DFT results

A freestanding 0.43 nm thick membrane with (10-11) surface orientation, made of TaSi<sub>2</sub> [P6<sub>2</sub>22] (11 atomic planes, both surfaces truncated at the Si plane 0.67 Å above the next Si plane) was studied in PBEsol on rescaled r2SCAN geometries (remark: not checked against measurements), where its energy per atom relative to the bulk crystal at 0 K (excess atoms referenced to diamond-structure Si) equals 0.902 eV/atom and its 0 K surface excess energy per nominal area with a diamond-cubic silicon reservoir for off-stoichiometric atoms equals 2.15 J/m2.

Within ωB97X-D3(BJ), gaseous MoO2(CH3CH(CH3)O)I is found to have a dipole moment μ of 4.06 D.

Within HSE06 on r2SCAN geometries, an O atom (bonded to 2 In and 2 Ga at 1.88 to 2.31 Å) in amorphous In-Ga oxide (In:Ga = 2:1) (defect-free, quenched sample 8) (remark: such values missed their lab check; a learned potential made the glass) is found to have a ¹⁷O NMR quadrupolar coupling parameter C_Q of 3.03 MHz.

the oxygen monovacancy in the near-interface region of HfO<sub>2</sub>/SiO<sub>2</sub> on (001) Si<sub>0.75</sub>Ge<sub>0.25</sub> under Si-matched in-plane strain (2.6 Å into the amorphous SiO2 from interface 1, the upper (001) face of Si0.75Ge0.25 against SiO2, total charge 0, reaction: among the atoms of Si-Si + a free H atom, a step that breaks Si-H and forms Si-Si and Si-H) was studied in HISS (remark: one path at one site in one model; the start was held apart, and is no minimum; not checked against measurements), where its reaction energy equals -2.43 eV.

Within r2SCAN+rVV10, the band of the symmetric Mo-Si stretch of SiH bonded to four Mo (one mode per cell) at the reacting site after the step SiH3* → SiH2* + H* (earlier: SiH4 dissociates at its bond to H) on bare Mo(110) (1.1 nm² cell) (remark: such values missed their lab check in r2SCAN+rVV10; the product may have lower forms) is found to have a ν̃_harm of 382 cm⁻¹ and a harmonic wavenumber ν̃ of the deuterated analogue (D instead of H) of 374 cm⁻¹.

A cobalt interstitial defect (Co<sub>i</sub>) in monoclinic As<sub>2</sub>Se<sub>3</sub> (using elemental reference phases for the atomic chemical potentials) was studied in HSE06 (remark: a lower state may be missing; a hybrid suits this metal reservoir poorly; not checked against measurements), where its defect formation energy at mid-gap equals -0.20 eV, its thermodynamically stable charge state at E<sub>F</sub> = E<sub>VBM</sub> + E<sub>g</sub>/2 equals 1 e, its ΔE<sub>f</sub>(q = +2) with the Fermi energy at the VBM equals -1.78 eV, its ΔE<sub>f</sub>(q = +1) with the Fermi energy at the VBM equals -1.22 eV, its ΔE<sub>f</sub>(q = 0) with the Fermi energy at the VBM equals 0.42 eV and its ΔE<sub>f</sub>(q = -2) with the Fermi energy at the VBM equals 4.35 eV.

a C monomer on bare InP(110) was studied in HSE06//r2SCAN+rVV10 (remark: the same calculation in r2SCAN+rVV10 missed its lab check on barriers; the adatom is metastable, as it's lower once it enters or rearranges the surface; it may sink or react before it hops; the saddle lies beneath the surface), where its adatom migration barrier for hopping in the second most favourable direction equals 1.517 eV.

Within r2SCAN ΔSCF on r2SCAN+rVV10 geometries, a surface O atom (bonded to 3 La, and to Si of the adsorbate; 0.1 Å below the adsorbate-free surface's top heavy atom) beside reacted SiMe3Cl (split into C3H9Si (on O) and Cl (on La)) on hydroxylated h-La<sub>2</sub>O<sub>3</sub>(0001) with 10.0 OH nm⁻² (surface concentration Γ = 0.83 nm⁻²) (remark: its lab check passed, but had no case like this; one of several forms of this termination; the surface is metastable, as it has a lower form; other products may be lower; a little less sure, as it converged slowly) is found to have an O 1s core-level binding energy (CLBE, from the surface's pre-adsorption vacuum level, aligned to one measured peak) of 533.77 eV.

Within ωB97M-V/SMD//B3LYP-D4 with no outer waters and a literature proton hydration energy, the aqueous equilibrium [Mg(C6H5O7)(H2O)3]⁻ ⇌ [Mg(C6H5O7)(OH)(H2O)2]²⁻ + H⁺ (ligand, in any protonation state: citrate) (remark: this method missed its lab check; the method's mean absolute error on like measurements is 4.1 log units) is found to have an acid dissociation constant (pKa) at 25 °C of 13.2 and a ΔG°_rxn(25 °C) of 75.1 kJ mol⁻¹.

Within RPBE, interstitial oxygen at the Σ = 11 (113)[1-10] symmetrical tilt grain boundary in fluorite-type NiSi<sub>2</sub> (area per solute atom of 0.72 nm²) (remark: not checked against measurements; it's nearly two separate defects in one place; the fracture surfaces are metastable; the cut leaves faces that lie above the crystal's plain ones) is found to have a Rice-Wang embrittlement energy per solute atom, signed negative for embrittlers and positive for cohesion enhancers, solute not redistributed after cleavage of 0.83 eV.

Within LAK on r2SCAN geometries, an O atom (bonded to 2 Ga and 1 Zn; 2.62 Å from the defect) at an O vacancy with one H 3.9 Å away (charge -1; as H on metal; the missing O was bonded to 2 Ga and 1 Zn; the metals nearest to the vacant site are Zn at 1.2 Å, Ga at 1.8 Å, Ga at 2.2 Å, Zn at 3.1 Å and Zn at 3.6 Å) in amorphous InGaZnO_x (In/Ga/Zn molar ratio 1/3/2) (remark: such values missed their lab check; a learned potential made the glass; metals trap two of the electrons, and in HSE06 such forms are almost never as stable as charge +1; includes a lasting rearrangement of the glass) is found to have a ¹⁷O NMR quadrupolar coupling parameter C_Q of 3.03 MHz.

Within RPBE//rev-vdW-DF2, the step CH<sub>3</sub>CH<sub>2</sub>OH* → CH<sub>3</sub>CHOH* + H* on DMBD-precovered Ru(0001) (1.3 DMBD/nm²) (1.59 nm² cell, dmbd: 2,3-dimethylbutadiene) (remark: the clean surface's cell may differ in width) is found to have a ΔE<sub>TS</sub> relative to the clean surface (gas-phase reference for both) of 0.23 eV.

Within ωB97M-V/C-PCM//B3LYP-D4, the aqueous cleavage of the Si-O bond of SiF3-OSiH3 (a cluster model of SiO2) by acetic acid (3 further explicit waters, etchant at 1 mol/L, associative path) (remark: this method missed its lab check) is found to have a ΔG of the reactant complex vs. separated reactants (25 °C) of 29.8 kJ mol⁻¹, a ΔG‡(TS1) vs. separated reactants (Si–O formation, 25 °C) of 46.4 kJ mol⁻¹, a Gibbs energy change from the separated reactants to the first intermediate (adduct) at 25 °C of 25.3 kJ mol⁻¹, a free energy of the second transition state (formation of the Si–O bond) relative to the isolated reactants at 25 °C of 41.3 kJ mol⁻¹, a ΔG of the second intermediate vs. separated reactants (adduct, 25 °C) of 23.0 kJ mol⁻¹ and a Gibbs free energy change at 25 °C from the separated reactants to the third transition state (2 H transfers) of 48.7 kJ mol⁻¹.

interstitial B at the coincidence interface of Pnma NiSi(010) with Ta-terminated WC-type TaN(0001) (one solute atom per 1.42 nm², with TaN strained 3.5% and -3% to fit a 5:19 surface-cell match at 7.4° rotation) was studied in PBEsol (remark: the same calculation in r2SCAN missed its lab check; an idealized interface, with no sites tried inside the TaN; the conductor would break within itself first), where its Rice-Wang change in cleavage work per impurity atom (negative when embrittling), impurity left on the TaN side of the cleaved interface equals 0.42 eV.

α-In<sub>2</sub>Se<sub>3</sub>-type AlInS<sub>2</sub>Se monolayer, atomic planes S/Al/Se/In/S from bottom to top (reversed polarity (4-fold metal at top), cell clamped to the polar one (4-fold metal at bottom)) was studied in r2SCAN+rVV10 (remark: not checked against measurements), where its Al-S distance for Al with 6 neighbors equals 2.41 Å, its Al-Se distance for Al with 6 neighbors equals 2.68 Å, its In-S distance for In with 4 neighbors equals 2.49 Å and its In-Se distance for In with 4 neighbors equals 2.51 Å.

The zirconium-copper pair (Zr<sub>Si</sub>–Cu<sub>i</sub>) in α-quartz SiO<sub>2</sub> (charge 0, spin 1/2, about C1 symmetry, nucleus: Zr with 4 O at 1.93 to 2.00 Å and 1 Cu at 2.61 Å, part of the defect, 2.61 Å from the atom with the most spin) was studied in PBEsol on HSE06 geometries (remark: hardly checked against measurements for such a metal; this charge is never the stable one; the isotropic part is numerically unsure by about 3 MHz; the isotropic part lacks core polarization), where its isotropic component of the ⁹¹Zr hyperfine tensor equals -145 MHz.

the fourth transition state in the aqueous cleavage of the Si-N bond of SiF3-NHSiH3 (a cluster model of silicon nitride) by F⁻ (2 further explicit waters, etchant at 1 mol/L, associative path; at this point: Si-N breaks) was studied in ωB97M-V/SMD//B3LYP-D4, where its Wiberg bond order (WBO) of the silicon–nitrogen bond to the leaving group equals 0.05, its intrinsic atomic orbital partial charge on the central silicon atom equals 2.04 e and its leaving-nitrogen IAO charge equals -1.02 e.

Within HSE06, vanadium substituting for aluminum in corundum (Al<sub>2</sub>O<sub>3</sub>) (charge -1, spin 3/2, about C3 symmetry, nucleus: Al with 6 O at 1.88 to 1.96 Å, 2.63 Å from the atom with the most spin) (remark: the isotropic part lacks core polarization) is found to have an aluminum-27 A-tensor principal value closest to zero of -0.01 MHz, a principal ²⁷Al hyperfine coupling of second-largest magnitude of -2.97 MHz and a principal ²⁷Al hyperfine coupling of largest magnitude of -2.97 MHz.

The etch step (*N)2(*NH)Si(NH2) + HF(g) + NH3(g) → (*N)(*NH)SiF(NH2) + *NH + NH3(g) (HF breaking the Si-N back bond (to *N), with NH3 as the proton's relay) on amorphous Si3N4 with 4.3 NH2 and 4.3 NH per nm² (at the Si that starts bonded to N at 1.71, N at 1.71, N at 1.81 and N at 1.85 Å, whose 1.81 Å bond breaks, 1.16 nm² cell) was studied in HSE06-D3(BJ)//r2SCAN+rVV10 (remark: r2SCAN+rVV10 missed its lab check on barriers; a lower path may exist; a proton is already shared or passed in the adsorbed state; its edge-sharing tetrahedra may be unusually reactive; one patch of a glass that a learned potential made; one site of one small amorphous model; the surface is metastable, as it has a lower form), where its intrinsic activation barrier (referenced to the adsorbed reactants) equals 2.13 eV.

Intact adsorbed SiH2(NEt2)2 on bare, unpassivated NiSi(010) (space group No. 62, Pnma setting, b shortest) (surface concentration Γ = 0.44 nm⁻²) was studied in r2SCAN on r2SCAN+rVV10 geometries (remark: the thin slab distorts; the surface is metastable, as it has a lower form), where its surface work function in the presence of the adsorbate equals 3.88 eV.

Within r2SCAN, an O atom (bonded to 2 Ga and 1 Zn; 2.93 Å from the defect) at interstitial H (charge +1; as a hydroxyl; nearest metals Ga at 2.3 Å, Zn at 2.6 Å, Zn at 2.6 Å, Ga at 3.1 Å and Zn at 3.1 Å) in amorphous ternary oxide containing gallium and zinc in a mole ratio of 2 to 1 (remark: not checked against measurements; a learned potential made the glass; without the cell's charged background, about 0.2 eV higher per unit of positive charge; with the core hole its sign may differ) is found to have a ΔE<sub>B</sub>(O 1s, initial state) with respect to the pristine-film O average of -0.43 eV and an initial-state O 1s core-level shift (CLS) from the same atom's binding energy in the pristine structure of -0.34 eV.

Within r2SCAN molecular dynamics, the recoil ejection of O from the surface of a-Si<sub>2</sub>N<sub>2</sub>O (NH<sub>2</sub>: 1.7 nm⁻², OH: 3.4 nm⁻², NH: 3.4 nm⁻²) (single trajectory, O bonded to 2 Si atoms of the slab and 2.79 Å lower than the highest atom, given 17.06 eV of kinetic energy along the outward normal, 1.18 nm² supercell, T = 0 K) (remark: a learned potential made the glass) is found to have a m(O) within the atomic spheres at t = 43.6 fs of 1.37 Bohr magnetons and a m(O) within the atomic spheres at t = 52.6 fs of 1.43 Bohr magnetons.

Co substituting for Al at the Σ5 (210)[001] symmetric tilt grain boundary in CsCl-type RuAl (substituting for Al 1.0 Å from the boundary plane, one solute atom per 1.19 nm²) was studied in r2SCAN (remark: not checked against measurements), where its energy of the segregated solute minus that of the solute on a substitutional site in bulk RuAl equals -0.02 eV.

Within r2SCAN, a V_Si-2H complex near the Si<sub>4</sub>O<sub>5</sub>N<sub>2</sub>/Si(001) interface (1.0 Å from interface 1 on the Si side) (remark: one site in one model; not checked against measurements) is found to have a binding energy of 2 H relative to free atoms (positive = bound), in charge state +1 before and after of 5.61 eV.